DFT results

| Compound | Case | Method | Remark | Stable charge state q at E_F = E_V (amorphous InGa₃Zn₂O₈) [e] | Stable charge q with the Fermi energy at the amorphous InGa₃Zn₂O₈ conduction-band edge [e] |
|---|---|---|---|---|---|
| near-interface N_O in an a-Al₂O₃/a-InGa₃Zn₂O₈ stack | z = 2.5 Å into a-InGa₃Zn₂O₈ (z = 0 at interface 1), bonding neighbors: 2 Ga, 2 Zn | HISS | one site in one model; shallow levels aren't counted; includes a wider rearrangement of the stack; a more oxidized form may be more stable | 5 | -1 |